Formula & Case & Method & Remark & Result \\
\hline
adsorbate-free Si(100)-p(2×2), buckled dimers & etch step CHF3(g) → CHF2 (on 1 Si) + F (on 1 Si) (CHF3 breaking its C-F bond), simulation cell with a 1.18 nm² cross-section parallel to the surface & RPBE//r²SCAN+rVV10 & not checked against measurements & binding energy of the reactant on the surface before reaction (negative if bound) 0.09 eV; energy of the product relative to the separated reactants -2.08 eV \\
amorphous SiO$_{2}$ surface bearing 4.1 OH groups per nm² & reaction O-H* + Si(nPr)Cl3 → O-Si(nPr)Cl2* + HCl (first ligand exchange), cell cross-section 1.45 nm² parallel to the surface & ωB97M-V//r²SCAN+rVV10 with a CCSD(T) cluster correction & not checked against measurements; one patch of a glass that a learned potential made & pre-reaction adsorption energy, negative when bound -0.85 eV; energy change on going from the separated reactants to the separated products -0.47 eV; reaction energy from separated reactants to adsorbed products, before desorption -0.73 eV; energy of desorption of the gaseous product 0.26 eV \\